Computed values

* PtAlIn3Ga (I212121): MACE-MPA-0 (machine-learned potential) polycrystalline shear modulus in the Voigt-Reuss-Hill approximation 20.00 GPa, Young's modulus (Voigt–Reuss–Hill average) 53.89 GPa, highest phonon frequency at q = 0 for the cell used in the calculation 239.9 cm^-1, alloy formation enthalpy from the P4/mmm parent compounds PtAl4Ga and PtIn4Ga 42.58 meV per atom, isotropic Poisson ratio (VRH) 0.347, longitudinal wave speed cL in a polycrystal 3.306 km/s
* (110)-oriented Nb2WMo surface (Fm-3m, cubic), t_film = 6.8 Å: BEEF-vdW average DOS within approximately ±0.2 eV of the Fermi level 1.131 states/eV per atom
* (0001)-oriented TaNi3 surface (R-3m, rhombohedral), t_film = 12.8 Å: DFT (r2SCAN) work function 5.04 eV
* SrMnNiAs2 (I-4m2, tetragonal): PBEsol+DMFT long-time d-shell moment in the paramagnet (maximum over sites) 2.572 μ_B, largest instantaneous d-electron local moment 3.018 μ_B
* Sr2MnSi2O7 melilite, neutral vacancy on the Mn sublattice, 48-atom simulation cell: hybrid DFT (HSE06) theoretical widest gap in the density of states around EF 2.325 eV, theoretical highest occupied to lowest unoccupied eigenvalue gap 2.325 eV, net spin magnetic moment per cell 13 μ_B, highest spin magnetic moment among all atomic sites 4.241 μ_B
* NbV2Ir5 (Amm2): PET-OMat-S (machine-learned potential) transverse acoustic velocity vT in polycrystalline form 2.820 km/s, θD from the mean sound velocity 383.3 K
* Sr2YSbO6 (R-3), (11-20) surface, 5.9 Å film: DFT (r2SCAN) E_vac − E_VBM 5.67 eV
* (001)-oriented MnAlSi surface (P4/nmm, tetragonal), t_film = 5.7 Å: hybrid DFT (HSE06) (remark: doubtful: it includes the strain energy of another functional's geometry) surface energy per unit area 1.35 J/m2
* FeNiCu2 (P4mm, tetragonal): DFT (LDA) magnetic moment 0.71 μ_B/atom
* RhCu5 (R32, rhombohedral), neutral vacancy on the Cu sublattice (next to 10 Cu and 2 Rh), 24-atom simulation cell: hybrid DFT (HSE06) average DOS within approximately ±0.4 eV of the Fermi level 0.308 states/eV per atom
* Al5AsSb4 (I-4), P substituting for Sb, 1 in 16: hybrid DFT (HSE06) theoretical widest gap in the density of states around EF 1.758 eV, theoretical highest occupied to lowest unoccupied eigenvalue gap 1.758 eV
* (001)-oriented germanium dioxide surface (C2/m, monoclinic), t_film = 10.5 Å: r2SCAN+rVV10 surface energy per unit area 0.94 J/m2
* Ir3Fe3Ni (Cmcm, orthorhombic): PET-OMat-S (machine-learned potential) (remark: not the ground state) volume 12.8 A^3/atom
* Hf4AuSnN2 (P-6m2, hexagonal), neutral vacancy on the Sn sublattice, 32-atom simulation cell: DFT (r2SCAN) average DOS within approximately ±0.4 eV of the Fermi level 0.397 states/eV per atom
* HfZrTa4 (F-43m, cubic), neutral Hf-on-Ta antisite defect, 24-atom simulation cell: BEEF-vdW average DOS within approximately ±0.4 eV of the Fermi level 1.832 states/eV per atom
* (11-20)-oriented Cs4ZnAs2 surface (R-3m, rhombohedral), t_film = 15.4 Å: DFT (PBEsol) E_vac − E_VBM 2.45 eV